DFT results

AK13 gives Hf3TiO8 [C2/m] (-2.4% biaxial strain in the (001) plane) an average high-frequency dielectric constant of 4.779 and a static refractive index n(0) averaged over directions of 2.186.
r²SCAN gives rhombohedral LiAg3TiSeS3 [R3m] an average high-frequency dielectric constant of 5.508 and a static refractive index n(0) averaged over directions of 2.347.
r²SCAN gives orthorhombic Cs2AuAs [Cmcm] (remark: doubtful) an average high-frequency dielectric constant of 6.343 and a static refractive index n(0) averaged over directions of 2.519.
LDA gives tetragonal ordered LiI0.5Br0.5 [I-42d] an average high-frequency dielectric constant of 3.066, a static refractive index n(0) averaged over directions of 1.751 and a birefringence (ne − no) of 0.003.